Compound; System; Functional; Remark; Bond length Xe-W (to the surface) [Å]; Height above the adsorbate-free surface's top heavy atom [Å]
pristine tungsten (110) substrate; Xe atom (bonded to W of the surface) of reacted XeF2 (split into Xe (on W) and 2 × F (on W)), coverage 0.88 per nm²; r2SCAN+rVV10; other products may be lower; 3.39; 3.4